DFT results

Within HISS, SrLaVO4 [I4mm] (remark: doubtful: it includes the strain energy of another functional's geometry) is found to have a ΔE relative to Cmmm of -0.72 meV atom⁻¹.

ZrTi2N [Cmmm] was studied in PET-OMAD-S (machine-learned potential), where its bulk modulus K equals 122 GPa.